Sn5Pt2Ir3Ti5Li3 (I-4m2) was studied in r2SCAN+rVV10, where its average volume per atom equals 16.8 Å3/atom.
AlAc3O6 (Cmc21) was studied in r2SCAN for the defects, against the other code's G0W0 band edges, where its p-type Fermi-level pinning energy relative to the G₀W₀ valence band maximum equals 1.51 eV.
GaAs3O6 (P-62c) was studied in HSE, where its magnetization M equals 0.00 μB per atom.
Mg3AlTe4 (P2/m) (start: r²SCAN) was studied in GW (G₀W₀@r2SCAN), where its calculated band-gap energy equals 2.96 eV.
Within r²SCAN, KTi4SiO2Te2 (P4/mmm) is found to have a density of 4.65 g/cm3, a formation energy ΔEcp relative to the most competing phases of 70 meV per atom, an E_coh of 5.11 eV per atom and a D(EF) of 0.38 per eV per atom.
Within r²SCAN, UCsO3 (Pm-3m) is found to have a formation energy from the elements of -3.11 eV per atom.
Al23LuB48 (P6/mmm) was studied in r²SCAN, where its modulus of elasticity in shear equals 124 GPa and its Young's modulus (Y) equals 305 GPa.
Within r2SCAN+rVV10, Al4Sr2PoTe7 (C2) is found to have an average volume per atom of 33.4 Å3/atom.
InZn3Cd12NTe15 (R3m) was studied in HSE, where its calculated direct band gap equals 1.16 eV, its density equals 5.74 g/cm3 and its formation energy ΔEcp relative to the most competing phases equals 62 meV per atom.
Within GW (G₀W₀@r2SCAN), PtY6Cl10 (P-1) (start: r²SCAN) is found to have a calculated band-gap energy of 1.45 eV.
Within r²SCAN, Ni4Hf3Si4 (Immm) is found to have a formation energy from the elements of -0.87 eV per atom.
A neutral vacancy on the N sublattice in MoZnN2 (P63mc) (N-rich) was studied in r²SCAN, where its formation energy E_f equals 2.71 eV.